Computed values

α-cristobalite SiO2(101) with 4.9 Si-H per nm², reaction Si-H* + MoOCl4 → Si-Cl* + MoHOCl3, 1.63 nm² cell by r2SCAN+rVV10 -> Si–Cl separation at the saddle point for the bond that forms 2.50 angstrom, Mo–H separation at the saddle point for the bond that forms 1.85 angstrom, dTS(Si–H) of the bond cleaved in the reaction 1.61 angstrom, dTS(Mo–Cl) of the bond cleaved in the reaction 2.58 angstrom, lower bound on the imaginary frequency of the transition state 96 cm^-1, ΔE_ZPE of the transition state with respect to the isolated reactants -0.01 eV
Cl-passivated Si(100)-2×1 with each dimer atom bonded to one Cl, reaction Cl* + SiHCl3 → H* + SiCl4, 1.18 nm² periodic slab model by r2SCAN+rVV10 -> Si–Cl separation at the saddle point for the bond that forms 2.30 angstrom, H–Si separation at the saddle point for the bond that forms 1.66 angstrom, dTS(Cl–Si) of the bond cleaved in the reaction 2.44 angstrom, dTS(Si–H) of the bond cleaved in the reaction 1.71 angstrom, lower bound on the imaginary frequency of the transition state 169 cm^-1, ΔE_ZPE of the transition state with respect to the isolated reactants -0.02 eV
uncovered Ru(0001) surface, reaction Cl* + SiMe3* → SiMe3Cl (ligand's removal by a reducing agent's fragment; following SiMe3Cl → SiMe3* + Cl*; the grafted Si is bonded to three Ru of the surface), 1.01 nm² simulation cell by r2SCAN+rVV10 -> R(Si-Cl) in the transition-state geometry, new bond 2.38 angstrom, length of the shortest of 3 scissile Si–Ru bonds in the TS geometry 3.31 angstrom, TS bond length r(Si–Ru), longest of 3 bonds broken in the reaction 4.02 angstrom, length of the shortest of 3 scissile Cl–Ru bonds in the TS geometry 2.51 angstrom, TS bond length r(Cl–Ru), longest of 3 bonds broken in the reaction 3.73 angstrom, R(C-Ru) in the transition-state geometry, shorter of the two bonds broken 3.83 angstrom
β-Si3N4(0001) surface with 6.0 F atoms and 6.0 NH groups per nm², etch step (*N)2(*NH)SiF + HCl(g) → (*N)2SiClF···*NH2 (HCl adding across the Si-N back bond (to *NH)), lateral cell size: 1.50 nm² by r2SCAN+rVV10 -> Si-Cl distance at the transition state (a bond that the reaction forms) 2.77 Å, N-H distance at the transition state (a bond that the reaction forms) 1.08 Å, scissile Cl–H bond length in the transition structure 1.92 angstrom
bare W(110) slab, reaction SiMe2Cl2 → SiC2H6* + Cl* + Cl* (SiMe2Cl2 = dichlorodimethylsilane), 1.13 nm² periodic slab model by r2SCAN+rVV10 -> dTS(Si–Cl) of the bond cleaved in the reaction 2.16 angstrom, lower bound on the imaginary frequency of the transition state 167 cm^-1
4H-SiC(0001) surface with each outermost Si atom capped by a single H, reaction Si-H* + MoO2Cl2 → Si-Cl* + MoHO2Cl, 0.98 nm² periodic slab model by r2SCAN+rVV10 (remark: on the hexagonally stacked one of this polytype's two terraces) -> Si–Cl separation at the saddle point for the bond that forms 2.59 angstrom, Mo–H separation at the saddle point for the bond that forms 1.87 angstrom, dTS(Si–H) of the bond cleaved in the reaction 1.81 angstrom, lower bound on the imaginary frequency of the transition state 124 cm^-1
Si0.5Ge0.5(100)(2×1) with one Cl per dimer atom, etch step (*Ge)(*Si)SiCl2 + HCl(g) → (*Si)SiCl3 + *GeH (HCl breaking the Si-Ge back bond; once the site has reacted with 1 Cl2), in-plane supercell area: 1.22 nm2 by r2SCAN+rVV10 (remark: includes the strain of a crowded layer; one random arrangement of the alloy) -> interatomic Si-Cl distance in the activated complex (bond made by the reaction) 2.30 angstrom, interatomic Ge-H distance in the activated complex (bond made by the reaction) 1.82 angstrom, Cl-H separation at the saddle point (bond broken in the reaction) 1.73 angstrom, Si-Ge separation at the saddle point (bond broken in the reaction) 2.64 angstrom, lower bound on the imaginary frequency of the transition state 839 cm^-1
bare Cu(111) slab, reaction Si2Cl6 → Si2Cl5* + Cl*, 0.88 nm² periodic slab model by r2SCAN+rVV10 -> dTS(Si–Cl) of the bond cleaved in the reaction 2.15 angstrom, lower bound on the imaginary frequency of the transition state 131 cm^-1